Formula; Case; Method; Remark; Binding energy of occupied level 10 (counted from the highest, with levels of like energy grouped) [eV]; Binding energy of occupied level 11 (counted from the highest, with levels of like energy grouped) [eV]; Binding energy of occupied level 12 (counted from the highest, with levels of like energy grouped) [eV]; Binding energy of occupied level 13 (counted from the highest, with levels of like energy grouped) [eV]; Binding energy of occupied level 14 (counted from the highest, with levels of like energy grouped) [eV]; Binding energy of occupied level 15 (counted from the highest, with levels of like energy grouped) [eV]
gaseous C6F6; name: hexafluorobenzene; G0W0@ωB97X-D3(BJ)//ωB97X-D3(BJ); not checked against measurements; 20.3; 20.6; 20.6; 22.5; 25.4; 28.6
gaseous CF2Br2; name: dibromodifluoromethane; G0W0@ωB97X-D3(BJ)//ωB97X-D3(BJ); not checked against measurements; 20.2; 22.7; 25.7; 26.9; 38.7; 40.5